Computed values

Crystal  System  Functional  Remark  Core-level Ru 3d5/2 binding-energy shift (relative to the substrate's own line) [eV]  Initial-state part of the Ru 3d5/2 shift (relative to the substrate's own line) [eV]  Final-state (screening) part of the Ru 3d5/2 shift (relative to the substrate's own line) [eV]
bare RuAl(110)  surface Ru atom (bonded to 6 Al and 4 Ru, and to O of the adsorbate; level with the adsorbate-free surface's top heavy atom) beside intact adsorbed EtCOOH, coverage 1.00 per nm²  r²SCAN ΔSCF on r²SCAN+rVV10 geometries  its lab check passed, but had no case like this  0.00  0.14  -0.14